rev-vdW-DF2 predicts that the reaction AlH(Cp)* → Al(Cp)* + H* on Al/Ru-terminated RuAl(110) has a Al-H distance in the transition state (breaking bond) of 2.51 Å, a magnitude of the transition state's imaginary frequency (rigid slab) of 261 cm-1, a net Bader charge on the adsorbate in the transition state of 0.16 e and a zero-point correction to the forward barrier of -0.03 eV.